Compound, Space group, Theory, Result
CuZn3InS5, C2221, HSE06, formation enthalpy -0.83 eV/atom
MgHg2ZnSe4, I-4, "the study of doping limits (r2SCAN+rVV10, against HSE06's band edges)", "p-type doping limit above the VBM 0.09 eV; n-type doping limit below the CBM -0.24 eV; higher of the two doping limits, each measured into the gap from its band edge 0.09 eV"
Mg2Ga2Se5, P-3m1, r2SCAN, high-frequency dielectric constant ε∞ (r2SCAN) 6.26
CNbV, P3m1, r2SCAN, D_calc 6.90 g/cc; energy relative to competing phases 74 meV per atom; cohesion energy 6.75 eV/atom; N(EF) 0.32 per eV per atom